Calculated properties

DFT (PBEsol) run on CdS (space group R3m, #160) finished: hole mass (harmonic mean over directions) = 0.319 m_e [expt.: CdS (phase not stated): hole mass = 0.8 m_e (weighted average)]
r2SCAN+D4 run on C28H24N2O4S4 (space group P-1, #2) finished: computed smallest direct gap = 1.432 eV
r2SCAN+D3(BJ) run on C5H4N2O3Se2 (space group P-1), at 2 GPa finished: volume = 10.6 Å³ per atom
r2SCAN meta-GGA run on TaLuN2O (space group P2_1/c, #14), in the unit cell of LaTaN2O finished: mean electron mass = 0.61 electron masses
MACE-MPA-0 (machine-learned potential) run on PdB (space group I4_1/amd, #141) (remark: doubtful: the cell is unstable against strain in DFT) finished: bulk modulus = 212 GPa
Stillinger-Weber (force field) run on Hg3S2Te (space group Cc, #9), ordered, space group Cc finished: volume = 27.7 Å³ per atom
DFT (PBEsol) run on Ga3Fe (space group P4_2/mnm, #136), shear strain of +2.25% between the [100] and [001] directions finished: mean electron mass = 0.89 electron masses
DFT (PBEsol) run on In4Ag3Ni5 (space group P3m1, #156) finished: volume = 15.1 Å³ per atom
SevenNet-l3i5 (machine-learned potential) run on Au2LaO4 (space group I4_1/a, #88) finished: lowest optical phonon at the zone centre (negative if imaginary) = 86.98 cm⁻¹
PET-OMat-S (machine-learned potential) run on Ta6Ti2Zr (space group C2/m, #12) (remark: without LO-TO splitting) finished: top optical phonon = 180 cm⁻¹
PET-OMat-S (machine-learned potential) run on Ti3Ni2Cu2Al (space group Pmm2) finished: lowest optical phonon at the zone centre (negative if imaginary) = 49.04 cm⁻¹
MACE-MPA-0 (machine-learned potential) run on Mo5Cr3 (space group Cmmm) finished: lowest optical phonon at the zone centre (negative if imaginary) = 147.6 cm⁻¹
DFT (PBEsol) run on Al4Ga2N3As3 (space group Cm, #8) finished: volume = 16.1 Å³ per atom
DFT (PBEsol) run on Ta3TiMn8In4 (space group Pm-3m) finished: density = 10.78 g/cm³, mean distance to the nearest neighbour = 2.651 Å, lattice constant a = 6.122 Å, mean distance from the In site to its 8 nearest neighbours = 2.651 Å
r2SCAN meta-GGA run on Ba4SnGeBi4 (space group Cm, #8) finished: shortest distance from Bi to its first shell of neighbours = 2.801 Å, longest distance from Bi to its first shell of neighbours = 2.992 Å
LDA (VWN) run on Ni2PdPtMn2 (space group P4/mmm, #123) finished: density of states within about 0.2 eV of the Fermi level = 1.199 states/eV per atom, spin polarisation near the Fermi level = -10.78 %, largest spin moment on one atom = 3.397 μB